Al3Hf3C5 (No. 194), biaxial ε∥ = +2%, (0001) plane / CHGNet 0.3.0 (machine-learned potential) / volume: 12 Å³/atom
BaSr2Hf3O9 (P4/mmm) / SevenNet-l3i5 (machine-learned potential) (remark: without LO-TO splitting) / maximum zone-center phonon frequency (no LO-TO splitting): 758 cm⁻¹
indium monoiodide, ultrathin sheet, uniaxially strained in-plane by -0.5%, normal to a shortest lattice vector / PBE / IP: 4.9 eV
Mg3SeTe2 (No. 164) / PET-OMat-S (machine-learned potential) / minimum optical phonon frequency ω_min at the Γ point (imaginary modes negative): 59.39 cm⁻¹
AlNiCu2 (No. 216) / WC / density of states N(E) averaged over approximately EF ± 0.2 eV: 0.399 states/eV per atom / average band velocity magnitude at EF: 8.138 10⁵ m/s
KSbO2 (No. 166) / MACE-MPA-0 (machine-learned potential) / volume: 17 Å³/atom
Ge3Si5 (Cm) / LDA / volume: 21 Å³/atom
LiSbWO6 (No. 74) / PET-MAD-S 1.6+D3(BJ) (machine-learned potential) / volume: 15 Å³/atom
Ni3Co4Fe (No. 156), +3.6% shear deformation between [11-20] and [1-100] / PBEsol / density of states N(E) averaged over approximately EF ± 0.2 eV: 1.126 states/eV per atom / spin polarisation of the electronic states near the Fermi level: -62.39 % / maximum local spin moment: 2.190 μ_B / strain energy: 3.680 meV/atom / shear stress component: 3.041 GPa
AgAuPd2 (No. 12), pressure: 5 GPa / vdW-DF-cx / density of states at the Fermi level: 0.520 states/eV per atom / average band velocity magnitude at EF: 5.667 10⁵ m/s
ordered InSe0.75S0.25 (No. 156) / HSE06@PBE / theoretical E_gap: 1.0 eV
BiLi6SbO8 (No. 3) / PBE / volume: 11 Å³/atom
NbSSe, ultrathin sheet, in-plane strain: -0.75%, biaxial / LDA / density of states N(E) averaged over approximately EF ± 0.2 eV: 0.877 states/eV per atom / strain energy: 1.796 meV/atom / mean normal membrane stress (tension positive): -1.089 N/m
Ba2SrHf3O9 (P4/mmm) / PBE / volume: 15 Å³/atom
TaSi2C3 (No. 156) / PBEsol / volume: 12 Å³/atom
Cu2AuI3 (No. 156), +1.2% uniaxial strain parallel to [11-20] / PBEsol / electron effective mass m*: 0.10 m0
ordered In0.4Ga0.6P (No. 160) / PBEsol / hole effective mass (harmonic mean over directions): 0.206 m0
Ni5Fe2Mn (No. 21), biaxial ε∥ = +1%, (001) plane / LDA / density of states N(E) averaged over approximately EF ± 0.2 eV: 1.069 states/eV per atom / spin polarisation of the electronic states near the Fermi level: -27.07 % / maximum local spin moment: 2.678 μ_B
cubic perovskite yttrium monoaluminate, pressure: 5 GPa / PBE / lattice parameter a: 3.684 Å / density ρ: 5.444 g/cm³ / average nearest-neighbor distance ⟨dNN⟩: 1.994 Å / minimum first-shell distance around O: 1.842 Å / distance from O to its farthest first-shell neighbor: 1.842 Å / volume change: -2.336 % [expt.: YAlO3 (orthorhombic, Pnma): density 5.35 g/cm³ (single crystal, undoped)]
cadmium diiodide, ultrathin sheet / PBEsol / IP: 6.3 eV
NbTi4N5 (No. 12), +2% uniaxial strain parallel to [100] / WC / density of states N(E) averaged over approximately EF ± 0.2 eV: 0.433 states/eV per atom
InGa2AlS6 (R3) / PBE / hole effective mass (harmonic mean over directions): 0.657 m0
Na6S5O (No. 157), biaxial ε∥ = -1%, (0001) plane / HSE06@PBE / theoretical E_gap: 2.1 eV
CdSnO3 (R32), -3% biaxial strain in the (0001) plane / PBE+D3(BJ) (remark: doubtful: the gap is so narrow that the bands may be inverted) / electron effective mass m*: 0.13 m0